Computed values

formula, space group, case, method, remark, highest-frequency Γ mode without LO–TO splitting [cm-1]
HfTaGaC, P-3m1, +1% biaxial strain in the (11-20) plane, PET-MAD-S 1.6 (machine-learned potential), without LO-TO splitting, 601
intermetallic MoV2, "Fd-3m, no. 227", -, DFT-PBEsol, without LO-TO splitting, 452
platinum nickel silicide (PtNi2Si4), "R-3m, no. 166", -, hybrid DFT (HSE06), without LO-TO splitting, 389
gold indium telluride (AuInTe4), "C2/m, no. 12", -1.5% biaxial strain in the (001) plane, DFT (r2SCAN), without LO-TO splitting, 174
Ga2Se2Te, I41md, -1% uniaxial strain along [001], DFT-PBEsol, without LO-TO splitting, 283
CdZn4Se4Te, R3m, +0.8% biaxial strain in the (11-20) plane, SevenNet-l3i5 (machine-learned potential), without LO-TO splitting, 206
intermetallic MoIr, "P4/mmm, no. 123", -, DFT (r2SCAN), without LO-TO splitting, 164
cadmium nitride (Cd3N2), "P-3m1, no. 164", -, DFT (r2SCAN), without LO-TO splitting, 336
BaCdGa, P63/mmc, -, DFT (r2SCAN), without LO-TO splitting, 138
Si3C2, "Cm, no. 8", -0.8% biaxial strain in the (001) plane, DFT-PBEsol, without LO-TO splitting, 991
Ca2N2Cl, "C2/c, no. 15", -, DFT-PBEsol, without LO-TO splitting, 1307
intermetallic ScNb2Ru3, "P4/mmm, no. 123", -, PET-OMat-S (machine-learned potential), without LO-TO splitting, 279